Simulation summary

compound & space group & functional & remark & ΔE$_f$ [eV per atom] & lab value \\
\hline
ReMoTe$_4$ & Cm, #8 & r²SCAN+rVV10 & doubtful: it includes the strain energy of another functional's geometry & -0.06 & - \\
Mg$_2$H$_2$SiO$_5$ & Imm2, #44 & TPSS & doubtful: it includes the strain energy of another functional's geometry & -2.28 & - \\
SnO & Pmn2$_1$, #31 & r2SCAN & doubtful: it includes the strain energy of another functional's geometry & -1.33 & SnO (P4/nmm): formation enthalpy = -280.7 kJ/mol (298 K) \\
HfSi$_3$C$_2$Ge$_2$ & P3m1, #156 & PBE & doubtful: it includes the strain energy of another functional's geometry & 0.16 & - \\